Computed values

With GGA-PBEsol, we obtain for the (001) face of TiZrSi₄ [C2/m] (14.4 Å thin film) a work function φ of 4.2 eV.
Calculations on the (112̄0) face of Al₂PAs [R3m] (9.9 Å thin film) with GGA-PBE (remark: doubtful: it includes the strain energy of another functional's geometry) yield a surface energy γ of 0.8 J m-2.
When VSi2 (P6222) is measured, the work function is 3.2 eV (298 K). With r²SCAN, we obtain for the (0001) face of C40 vanadium disilicide [P6₄22] (8.4 Å thin film) (remark: doubtful) a work function φ of 4.1 eV.
With GGA-PBEsol, we obtain for P substituting for C in a sheet of C (1 in 32) a total spin moment ms of the cell of 1 μ_B and a maximum local spin moment of 0.053 μ_B.
With r²SCAN, we obtain for TiBr₃Cl [C2] a calculated E_gap of 1.9 eV.
Calculations on AgCrSeTe [R3m] with LDA yield a bulk modulus of 67 GPa.
Calculations on a substitutional iodine impurity at the selenium site (I_Se) in HgCdSSe [P3m1] (site fraction 1/9) with PBE+D3(BJ) (remark: doubtful: it includes the strain energy of another functional's geometry) yield a substitution energy E_sub of 0.0 eV.
With GGA-PBEsol, we obtain for Y₄Sb₂S₃ [P6̄m2] a crystal density of 4.834 g cm⁻³, a mean nearest-neighbor separation of 2.779 Å, a lattice constant a of 8.319 Å, a c of 3.985 Å and an average bond length from Sb to its 6 closest atoms of 3.121 Å.
With rev-vdW-DF2, we obtain for Hf substituting for Zr in ZrMoS4 [R3m] (1 in 4) (remark: doubtful: it includes the strain energy of another functional's geometry) a substitution energy E_sub of -0.2 eV.
Calculations on a two-dimensional (2D) nanosheet of Ga₈SeS₇ with HSE06@PBE (remark: doubtful) yield a VBM depth below vacuum of 6.7 eV.
With GGA-PBEsol, we obtain for a substitutional germanium impurity at the arsenic site (Ge_As) (next to 1 Ga and 3 In) in GaInAs₂ [P3m1] (site fraction 1/18) a lattice constant a of 4.134 Å, a c of 6.887 Å, an average nearest-neighbor distance at the 4-coordinate dopant site of 2.538 Å and a relative change in volume per atom of -0.051 %.
Calculations on the (001) surface of ThGeO4 [I41/a] (11.5 Å film) with HSE yield a VBM depth below vacuum of 7.9 eV.